Computed values

hybrid DFT (HSE06) predicts that a 2D slab of BiSbI6 has an ionization energy of 6.86 eV.
DFT (PBEsol) predicts that Ba2PCl(11-20) surface (R-3m, no. 166) (6.9 Å film) has an ionization energy of 2.91 eV.
hybrid DFT (HSE06) predicts that a 2D slab of ordered BiSbS1.5Te1.5 has an ionization energy of 5.86 eV.
DFT (PBEsol) predicts that diamond cubic silicon(0 0 1) surface (10.9 Å film, hydrogen-capped) has an ionization energy of 4.99 eV.